intermetallic NbW2Mo (1 1 0) surface (Fm-3m), 9.0 Å film by DFT-r2SCAN => surface energy 3.12 J/m²
intermetallic Au4Zn (R-3m) by DFT-PBEsol => density of states within about 0.2 eV of the Fermi level 0.299 states/eV per atom
intermetallic Y2ScGa9 (P4/mmm) by HISS => density of states within about 0.4 eV of the Fermi level 0.309 states/eV per atom
intermetallic Sc2Zr3Zn2 (R3m), substitutional Mg on the Zn site (next to 4 Sc, 3 Zn and 4 Zr), 1 in 8 by DFT-HSE06 (remark: doubtful: the average over energy may be far from the value at the Fermi level itself, and can even change the other way) => density of states within about 0.4 eV of the Fermi level 0.481 states/eV per atom